Calculated properties

r2SCAN with HSE06 band edges run on Mg6GeO8 [Fm-3m, #225], substitutional Li on the Mg site (remark: further charges may be stable) finished: (0/-) CTL above the VBM = 1.67 eV, (0/-) CTL below the CBM = 4.51 eV
HSE06 hybrid DFT run on SbAsSe3 [Pnma, #62], substitutional Ge on the As site (remark: further charges may be stable) finished: (+/-) CTL above the VBM = 0.46 eV, (+/-) CTL below the CBM = 0.47 eV